Computed values

compound & case & method & remark & d_Ru-H [Å] & distance from Ru to its nearest bonded C neighbour [Å] & longest Ru–C bond length [Å] & shortest bond length Ru-Ru (to the surface) [Å] & longest bond length Ru-Ru (to the surface) [Å] & height above the topmost non-hydrogen atom of the adsorbate-free surface [Å] \\
\hline
clean Ru(0001) & Ru atom (in C14H18Ru; bonded to H and 6 C, and to 3 Ru of the surface) of reacted Ru(EtCp)2 (rearranged), coverage = 0.99/nm2 & r2SCAN+rVV10 & other products may be lower & 1.73 & 2.04 & 2.28 & 2.58 & 2.86 & 2.2 \\